First-principles data

Within r²SCAN, Ta2Os5SiB2 [P4/mbm] is found to have an E_form of -0.53 eV atom⁻¹.